First-principles data

When planar-constrained hexagonal h-BeO with 16.7% of the cations replaced by Zn (fully relaxed, single Be40Zn8O48 SQS) is calculated with PBEsol (remark: not checked against measurements), the lattice constant a is 2.799 Å and the lattice constant c is 5.040 Å. When the reaction HCOOH* → HCO* + OH* on Ru(0001) precovered with 9.8 O per nm² (1.02 nm² cell) is calculated with RPBE//rev-vdW-DF2 (remark: the barrier may be too high, as the path starts above the reactants' lowest state; the layer rearranges into a higher form than its reference, and a lower one may exist; any barrier to entering the layer is left out), the energy of the transition state relative to the gas-phase reactant is 1.09 eV. We ran DD-r2SCAN on an O-site vacancy (VO) in α-stannous oxide [P4/nmm, No. 129] (spin-polarized, total moment 0 μB at charge state +2 and 1 μB at charge state +1) (remark: one charge is never the lowest (negative U); from an extrapolated curve; such barriers missed their lab check, and real ones can be far lower) and found that its classical capture barrier from the configuration-coordinate curves (electron capture at charge +2) is 0.00 eV, its Marcus capture barrier (electron capture at charge +2) is 0.00 eV and its Marcus capture barrier (hole capture at charge +1) is 0.02 eV. When a V_N–O pair near the Al2O3/GaN(0001) heterointerface (1.5 Å inside GaN from interface 1, Al2O3/GaN on the (0001) Ga face) is calculated with r2SCAN (remark: one site in one model; the defect moves or rebonds away from this site; includes a wider rearrangement of the stack; a lower state of another sort isn't counted; not checked against measurements), the binding energy (positive if bound) relative to a free O atom (Fermi level at the VBM of GaN) is 5.35 eV.